formula, system, functional, remark, result
(101) face of alpha-cristobalite SiO2 carrying 4.9 hydroxyls per square nanometre as single silanols, "C atom (in C2H6GaO; bonded to 3 H and C) of the adsorbed product of the step O-GaEt2* + H2O → O-GaEt(OH)* + C2H6 (earlier: GaEt3 binds at O-H and loses Et as C2H6), adsorbed at an areal density of 0.61/nm²", HSE06 ΔSCF on r2SCAN+rVV10 geometries, not checked against measurements; the product may have lower forms, core-level C 1s binding-energy shift (relative to C bonded to 3 H and C in gaseous GaEt3) -0.08 eV
SiO2/4H-SiC(11-20) system with nitrogen incorporation, C atom (bonded to 1 H at 1.10 Å and 3 Si at 1.87 Å; 0.7 Å into the 4H-SiC from the interface) in a stack, r2SCAN ΔSCF on HSE06 geometries, atoms' shifts narrowly missed their lab check; one small model of the interface, core-level C 1s binding-energy shift (relative to the mean line inside the 4H-SiC) 0.48 eV